Computed values

Compound	Case	Method	Shortest C–Mo bond length between adsorbate and surface [Å]	Shortest H–Mo bond length between adsorbate and surface [Å]	Maximum C-C bond length within the adsorbate [Å]	r(C–H) within the adsorbate [Å]
1,3-c-C6H8 adsorbate on Mo(110)	chd: 1,3-cyclohexadiene	rev-vdW-DF2	2.18	2.11	1.54	1.15